According to TASK, trigonal Sn<sub>6</sub>GePb<sub>5</sub> in P3m1 has a calculated band gap of 0.0 eV. According to HSE06, rhombohedral Bi<sub>6</sub>O<sub>8</sub>S in R-3 (at 10 GPa) has a calculated band gap of 2.5 eV. According to rVV10, monoclinic TaTi<sub>2</sub>Se<sub>6</sub> in C2/m (-3.6% biaxial strain in the (001) plane) has a calculated band gap of 0.0 eV. At the HSE06 level, monoclinic La<sub>8</sub>As<sub>2</sub>Sb<sub>2</sub>SeS<sub>3</sub> in C2/m shows a calculated band gap of 0.0 eV. According to BEEF-vdW, monoclinic Cu<sub>2</sub>MgCl<sub>4</sub> in C2 has a calculated band gap of 1.7 eV. At the HSE06 level, chalcopyrite cadmium germanium arsenide (at 1 GPa) shows a calculated band gap of 0.6 eV. When CdGeAs2 (chalcopyrite, I-42d) at ambient pressure is measured, the band gap is 0.55 eV. According to r2SCAN, tetragonal CoInGe in P4/nmm has a calculated band gap of 0.0 eV. At the r2SCAN level, tetragonal InSnSb in I4mm (on the lattice of InSnBi) shows a calculated band gap of 0.0 eV. At the OFR2 level, orthorhombic ordered Ge<sub>1.5</sub>Si<sub>0.5</sub>C in Imm2 shows a calculated band gap of 0.0 eV. At the AM05 level, hexagonal Mg<sub>2</sub>Ga in P-62c (at 2 GPa) shows a calculated band gap of 0.0 eV. According to PBEsol, Pd3Si in Pm-3m (on the lattice of Ni3Si) has a calculated band gap of 0.0 eV. According to PBEsol, orthorhombic HfSiC<sub>2</sub> in Pmc2<sub>1</sub> (remark: doubtful: the gap is so narrow that the bands may be crossed or inverted) has a calculated band gap of 0.0 eV. According to LDA, tetragonal Tl<sub>2</sub>TeCl<sub>4</sub>I<sub>2</sub> in I4/m has a calculated band gap of 1.8 eV. According to SCAN, monoclinic Ga<sub>3</sub>Al<sub>3</sub>Sb<sub>2</sub>PAs<sub>3</sub> in Cm (+3% uniaxial strain along [100], other dimensions held) has a calculated band gap of 1.0 eV. According to HSE06, orthorhombic Zr<sub>2</sub>Ru<sub>3</sub>NiSi<sub>2</sub>Ge in Amm2 has a calculated band gap of 0.0 eV. At the PBEsol level, orthorhombic LiNaBi<sub>2</sub>Ti<sub>4</sub>O<sub>12</sub> in Amm2 (remark: doubtful: it relaxed to a cell whose proportions differ from the given one's by over 8%) shows a calculated band gap of 2.5 eV. At the HISS level, TiRuNiSi3 in Pm shows a calculated band gap of 0.0 eV. At the PBEsol level, tetragonal LaMnPtGe<sub>2</sub> in I-4m2 (-1% biaxial strain in the (001) plane) shows a calculated band gap of 0.0 eV. According to LAK, monoclinic KBrCl<sub>6</sub> in C2/m (+3% shear strain between [100] and [010]) has a calculated band gap of 2.5 eV. At the HSE06 level, InI in Fm-3m (on the lattice of InAt) shows a calculated band gap of 2.0 eV. According to GW (G0W0 from r2SCAN), monoclinic Cd<sub>5</sub>Hg<sub>2</sub>STe<sub>6</sub> in Cm (-2.4% biaxial strain in the (001) plane) has a calculated band gap of 0.9 eV. At the HISS level, tetragonal HfCuSi<sub>2</sub> in P4/nmm shows a calculated band gap of 0.0 eV. At the HSE06 level, orthorhombic Sc<sub>3</sub>InAl<sub>2</sub>N<sub>6</sub> in Amm2 (+1.2% uniaxial strain along [010]) shows a calculated band gap of 1.8 eV. According to HSE06, monoclinic CrS<sub>2</sub> (chromium disulfide) in C2/m (on the lattice of TiS2) has a calculated band gap of 0.0 eV.